First-principles data

oxygen on the (0001) face of scandium subjected to +2% strain | the mean of r²SCAN and BEEF-vdW | E$_{ads}$(O) at 1/4 ML: -6.57 eV | O adsorption energy (θ = 1/4 → 1/2 ML): -6.51 eV | O adsorption energy (θ = 1/2 → 1 ML): -6.40 eV | change in work function at a coverage of 1/4 monolayer: 0.04 eV | wavenumber of the perpendicular mode of adsorbed O at 1/4 ML: 258 cm^-1 | energy of interchanging the first and second layers of the O-covered surface: 0.00 eV atom⁻¹
oxygen on the (110) face of chromium subjected to +3% strain | the mean of r²SCAN and BEEF-vdW | E$_{ads}$(O) at 1/4 ML: -4.58 eV | O adsorption energy (θ = 1/4 → 1/2 ML): -3.94 eV | O adsorption energy (θ = 1/2 → 1 ML): -3.05 eV | change in work function at a coverage of 1/4 monolayer: 0.095 eV | wavenumber of the perpendicular mode of adsorbed O at 1/4 ML: 503 cm^-1 | energy of interchanging the first and second layers of the O-covered surface: 0.00 eV atom⁻¹